PBEsol gives tetragonal HfZr3O8 [P-4m2] (+2.4% [001] uniaxial strain) a hole conductivity effective mass (directional harmonic mean) of 1.287 mₑ.

PBEsol gives H4NF [P63mc] (remark: doubtful) a hole conductivity effective mass (directional harmonic mean) of 6.141 mₑ.

LDA predicts that hexagonal WMoTe4 [P-6m2] (remark: doubtful) has a hole conductivity effective mass (directional harmonic mean) of 0.543 mₑ.

GLLB-SC gives orthorhombic SnGeO4 [Pmn21] (+3.38% shear, axes [001] and [100]) a hole conductivity effective mass (directional harmonic mean) of 1.668 mₑ.

PBE gives monoclinic GeSn2N4 [Pm] (at a pressure of 4 GPa) (remark: doubtful) a hole conductivity effective mass (directional harmonic mean) of 1.937 mₑ.

PBE gives Li4GeSiTe6 [Cm] a hole conductivity effective mass (directional harmonic mean) of 0.405 mₑ.

LDA gives orthorhombic CrO3 [Ama2] (+3% [100] uniaxial strain, lateral dimensions fixed) (remark: doubtful) a hole conductivity effective mass (directional harmonic mean) of 2.145 mₑ.

PBEsol predicts that ZnSiO3 [Imm2] has a hole conductivity effective mass (directional harmonic mean) of 0.973 mₑ.

r2SCAN+D4 predicts that monoclinic In3GaSe4 [Pm] (-1.2% [100] uniaxial strain) has a hole conductivity effective mass (directional harmonic mean) of 0.214 mₑ.

PBEsol gives SnO2 [P6222] (remark: doubtful) a hole conductivity effective mass (directional harmonic mean) of 4.059 mₑ.

revPBE gives trigonal TiSi3O8 [P3] (remark: doubtful) a hole conductivity effective mass (directional harmonic mean) of 2.152 mₑ.

r2SCAN+D3(BJ) predicts that trigonal GeSi3O8 [P3] has a hole conductivity effective mass (directional harmonic mean) of 1.919 mₑ.

PBE+D3(BJ) gives rhombohedral PbSnCl6 [R3] a hole conductivity effective mass (directional harmonic mean) of 2.399 mₑ, a Hill-averaged shear modulus GH of 5.09 GPa, an E_Hill of 13.44 GPa, a C11 of 23.07 GPa and a C12 of 13.96 GPa.

vdW-DF-C09 predicts that trigonal CdZnS2 [P3m1] (+2% isotropic strain within the (10-10) plane) has a hole conductivity effective mass (directional harmonic mean) of 0.446 mₑ, a strain energy Es of 5.291 meV atom⁻¹ and an average in-plane normal stress (+ tensile, − compressive) of 1.903 GPa.

PBE+D3(BJ) predicts that rhombohedral MgZn3S3Se [R3m] (+0.5% [1-100] uniaxial strain) has a hole conductivity effective mass (directional harmonic mean) of 0.405 mₑ.

GLLB-SC gives orthorhombic Sr2ZrTiO6 [Pmm2] (at a pressure of 2 GPa) (remark: doubtful) a hole conductivity effective mass (directional harmonic mean) of 1.599 mₑ.